- Ga adatom on free-standing 1L 1H-WSe2 with a V_W + 3V_Se defect complex of adjacent sites, cut from the upper face, landing site for approach from below: r2SCAN+rVV10 net atomic charge of Ga from Bader analysis 0.36 e, Hirshfeld spin moment of Ga 0.04 Bohr magnetons, M_tot 1 Bohr magnetons, closest Ga–Se distance 3.01 angstrom, closest Ga–W distance 3.05 angstrom
- gallium arsenide, Ga-Li pair (Ga_{As}–Li_{i}), charge -1, atom: Ga with 4 Ga at 2.34 to 2.41 Å and 1 Li at 2.43 Å, part of the defect: r2SCAN net Bader charge on Ga in the ground state -0.19 e, Ga Bader charge variation ΔQ with respect to the perfect lattice -0.86 e
- one Ga atom on free-standing monolayer 1H-WS2 with two neighbouring S vacancies in the upper face, where it lands from above: r2SCAN+rVV10 net atomic charge of Ga from Bader analysis 0.37 e, Hirshfeld spin moment of Ga 0.16 Bohr magnetons, M_tot 1 Bohr magnetons, closest Ga–S distance 2.75 angstrom, closest Ga–W distance 2.90 angstrom
- gallium nitride (space group F-43m, no. 216): r2SCAN Bader charge of Ga on the site beside 4 N 1.61 e, Bader charge of N on the site beside 4 Ga -1.61 e
- dimolybdenum carbide (space group Pbcn, no. 60), Ga diffusing interstitially, setting with a shortest and b longest: r2SCAN q_Bader(Ga) at the transition state 0.06 e, magnetic moment of Ga at the transition state 0 Bohr magnetons, V_rel (saddle point) 16.2 Å³, d_min(Ga-Mo) at the TS 2.26 angstrom, d_min(Ga-C) at the TS 2.51 angstrom
- m-zirconia, C-Ga pair (C_{O}–Ga_{Zr}), charge -3, on the O site with 4 Zr at 2.15 to 2.27 Å, atom: Ga with 3 O at 1.90 to 2.06 Å and 1 C at 1.95 Å, part of the defect: r2SCAN net Bader charge on Ga in the ground state 1.70 e
- clean Pd(111) surface, Ga atom (in C2H5Ga; bonded to C, and to 3 Pd of the surface) of reacted GaEt3 (split into C2H5Ga (on Pd) and 2 × C2H5 (on Pd)), adsorbate coverage of 0.95 per nm²: r2SCAN on r2SCAN+rVV10 geometries (remark: other products may be lower) Ga Bader charge (ground state) 0.88 e, Bader charge on Ga in the core-hole state, including the charge of the hole 0.88 e, adsorbate's uptake of Bader electrons in response to core ionisation (overstates the charge transfer) 0.99
- rutile TiO2 (space group P42/mnm), Ga on Ti's site next to Ga on Ti's site, charge -2, atom: Ga with 6 O at 1.95 to 1.99 Å, part of the defect: r2SCAN net Bader charge on Ga in the ground state 2.02 e